First-principles data

According to r²SCAN with HSE06 band edges, a C-for-O substitution in As₂CaO₆ in No. 162 (remark: further charges may be stable) has a (0/-1) CTL below the CBM of 1.32 eV.
At the DFT (r2SCAN) level, the 193Ir Mössbauer resonance in intermetallic V₃IrPt₂ in No. 74 shows an iridium quadrupole splitting Δ of -0.23 mm/s, a principal component of the electric field gradient at the iridium site of -1.40 ×10²¹ V/m² and an Ir quadrupolar asymmetry parameter ηQ of 0.57.
According to DFT (r2SCAN), the (001) facet of barium ruthenium oxide (Ba₃RuO₇) in No. 127 (outermost layer a half layer of O, subsurface BaRuO₂) has a workfunction of 5.56 eV.
At the r²SCAN+U level, potassium europium beryllium fluoride (K₂EuBe₂F₈) in No. 166 shows a Curie temperature of 0.18 K, a T_ord (mean field) of 0.28 K, a Curie–Weiss temperature of 0.28 K and a magnon bandwidth W of 0.031 meV.
At the r²SCAN+rVV10 level, strontium palladium silver antimonide (SrPdAgSb₂) in No. 119 shows a T_lum (film thickness 10 nm) of 39 %.
According to DFT (r2SCAN), intermetallic MgTiAu₂ in No. 47 has a Mg quadrupolar asymmetry parameter ηQ of 0.27.
According to r²SCAN+rVV10 shifted to the HSE06 gap, neodymium diselenide in No. 14 (remark: 4f levels left out) has an absorption coefficient at 589 nm from direct transitions of 43 per μm.
According to DFT (r2SCAN), a neutral Mg-site vacancy in intermetallic CaMg₂Ni₉ in No. 166 (magnesium chemical potential at its upper limit) (remark: ends as Ni on Mg's site, 4.4 Å from a vacancy of Ni) has a ΔEf of 2.28 eV.
At the DFT (r2SCAN) level, triple perovskite Ba₃Ir₂NaO₉ in No. 194 shows a T_ord (mean field) of 166 K and a Curie–Weiss temperature of 43 K.
According to r²SCAN+rVV10, yttrium gold telluride (Y₆AuTe₂) in No. 62 has a universal anisotropy index A^U of 0.48.
According to r²SCAN+U+rVV10 shifted to the HSE06 gap, F₂MnO in No. 2 has a n(589 nm) at 28° from c of 1.40, a RI at 589 nm (vibration direction 12° from a) of 1.42 and a refractive index for 589 nm light polarised at an angle of 29° to the b-axis of 1.51.
At the r²SCAN+rVV10 level, platinum iridium selenide (Pt₅IrSe₁₂) in No. 12 shows a principal component of the electric field gradient at the iridium site of 12.5 ×10²¹ V/m², an Ir quadrupolar asymmetry parameter ηQ of 0.01, a magnitude of CQ(Ir) of 247 MHz and a highest-frequency Ir NQR line of 123 MHz.
At the r²SCAN + SOC level, ordered CoAs₀.₇₅P₀.₂₅ in No. 6 shows a MCA constant of 0.043 MJ/m³ and a magnetic anisotropy energy (MAE) of 0.0068 meV per magnetic atom.
At the HSE06 + SOC level, positive charge carriers (holes) in 10H-silicon carbide in No. 156 shows a thermopower S with 1e+18 carriers/cm³ at 900 K of 738 uV/K, a thermopower S with 1e+19 carriers/cm³ at 900 K of 539 uV/K, a thermopower S with 1e+20 carriers/cm³ at 900 K of 342 uV/K and a thermopower S with 1e+21 carriers/cm³ at 900 K of 156 uV/K.
At the hybrid DFT (HSE06) level, lead erbium sulfide (PbEr₂S₄) in No. 62 (remark: 4f levels left out) shows a calculated fundamental gap including spin–orbit effects of 2.68 eV and a calculated spin-orbit-corrected direct band-gap energy of 2.94 eV.
At the DFT (r2SCAN) level, intermetallic Sc₄CoRh₂Au in No. 166 shows a principal component of the electric field gradient at the gold site of -1.50 ×10²¹ V/m², an Au quadrupolar asymmetry parameter ηQ of 0.00, a magnitude of CQ(Au) of 19.8 MHz and a highest-frequency Au NQR line of 9.89 MHz.
According to r²SCAN with HSE06 band edges, La on Ca's site in CaTa2O(P4O13)(P2O7) in C2/m (in the growth that favours it most) (remark: further charges may be stable) has a defect formation energy E^f for a mid-gap Fermi level of -0.64 eV.
At the HSE06 + SOC level, bismuth tin telluride (Bi₄SnTe₇) in No. 164 shows an undoped a-axis Seebeck coefficient at room temperature of 39 uV/K, an undoped a-axis Seebeck coefficient at 600 K of -14 uV/K, an undoped a-axis Seebeck coefficient at 900 K of -43 uV/K, a Seebeck coefficient Sc of the undoped material at room temperature of 353 uV/K, a Seebeck coefficient Sc of the undoped material at 600 K of 266 uV/K and a Seebeck coefficient Sc of the undoped material at 900 K of 197 uV/K.
According to DFT (r2SCAN), magnesium pyrosulfate in No. 2 (at T = 300 K) has a κ_lat (a axis) of 3.8 W/m-K, a lattice contribution to the b-axis thermal conductivity of 2.8 W/m-K and a c-axis phonon thermal conductivity kph of 2.2 W/m-K.
At the DFT (r2SCAN) level, intermetallic Fe₃Pt in No. 71 shows a universal anisotropy index A^U of 1.7.
At the vdW-DF3-opt2 level, antimony arsenide in No. 160 shows a ΔHf of -0.01 eV atom⁻¹.
According to DFT (r2SCAN), LaPdPt₂Sn₃Y₂ in No. 38 has a principal component of the electric field gradient at the platinum site of 30.4 ×10²¹ V/m² and a Pt quadrupolar asymmetry parameter ηQ of 0.00.
At the r²SCAN+rVV10 level, an InGaP₂(001) (P4̄m2) [zincblende (100)]/ZnSnP₂(100) (I4̄2d) junction, fit 2 shows an interfacial dipole of 0.59 eV.
At the HSE06 + SOC level, SSb₂Te₂ in No. 166 shows an intrinsic S at room temperature (DOS scattering model) of -93 uV/K.
According to r²SCAN+U shifted to the HSE06 gap, sodium cerium fluoride (NaCeF₄) in No. 141 has an absorption threshold for vertical transitions at α = 1 μm⁻¹ of 4.65 eV, a calculated absorption onset energy minus bandgap of 0.04 eV, an absorption threshold for vertical transitions at α = 10 μm⁻¹ of 9.46 eV, an absorption coefficient at 589 nm from direct transitions of 0.00 per μm and a theoretical maximum power conversion efficiency of a 0.5 μm thick solar cell from direct absorption of 0.0 %.
At the r²SCAN+rVV10 shifted to the HSE06 gap level, AsF₆I₃ in No. 2 shows an absorption threshold for vertical transitions at α = 10 μm⁻¹ of 3.16 eV.
According to DFT (r2SCAN), intermetallic Mg₆Rh₂Au in No. 164 has a principal component of the electric field gradient at the gold site of 2.18 ×10²¹ V/m², an Au quadrupolar asymmetry parameter ηQ of 0.00, a magnitude of CQ(Au) of 28.8 MHz and a highest-frequency Au NQR line of 14.4 MHz.
According to DFT (r2SCAN), palladium thallium selenide (Pd₃Tl₂Se₂) in No. 166 has a hyperbolic spectral bandwidth Δ(ħω) of 0.00 eV.
According to r²SCAN+rVV10 shifted to the HSE06 gap, potassium silver gold chloride (K₂AgAuCl₆) in No. 12 has a n(589 nm) of 1.48.
According to r²SCAN+rVV10, calcium yttrium phosphide (CaY₂P) in No. 166 has a principal component of the electric field gradient at the calcium site of -1.33 ×10²¹ V/m², a magnitude of CQ(Ca) of 1.31 MHz, a highest-frequency Ca NQR line of 0.281 MHz, a principal component of the electric field gradient at the yttrium site of 0.13 ×10²¹ V/m² and a principal component of the electric field gradient at the phosphorus site of 1.19 ×10²¹ V/m².
According to DFT (r2SCAN), TaN on GaAs(001) has a specific interface energy γi of 0.94 J m⁻².
At the r²SCAN+rVV10 level, ZrNCl monolayer contacted by Bi(011̄2) shows an out-of-plane spacing between the 2D layer and the electrode of 3.438 Å and a vacuum level (VL) shift due to the added sheet of 0.698 eV.